First-principles data

amorphous InGaZnO<sub>4</sub> cooled from the melt at 270 K/ps, Zn atom (bonded to 4 O; 3.64 Å from the defect) at an O vacancy (charge 0; the missing O was bonded to 2 In and 1 Ga; nearest metals Ga at 1.7 Å, In at 2.0 Å, In at 2.5 Å, Zn at 2.9 Å and In at 3.0 Å) by HSE06 on r²SCAN geometries (remark: such values missed their lab check; a learned potential made the glass) -> ⁶⁷Zn quadrupolar coupling constant C_Q 44.1 MHz
amorphous indium zinc oxide with an atomic In:Zn ratio of 2:1, Zn atom (neighbours O at 1.99, 2.02 and 2.04 Å; H at 1.62 Å; nearest metal In at 2.90 Å; 1.62 Å from the defect) at an O vacancy holding one H (charge +1; as H on metal; the missing O was bonded to 3 In and 1 Zn; nearest metals Zn at 1.8 Å, In at 2.1 Å, In at 2.3 Å, In at 2.6 Å and In at 3.4 Å) by LAK on r²SCAN geometries (remark: such values missed their lab check; a learned potential made the glass; the sign means little, as η is near 1) -> ⁶⁷Zn quadrupolar coupling constant C_Q -20.9 MHz, asymmetry η<sub>Q</sub> of the quadrupole coupling tensor 0.95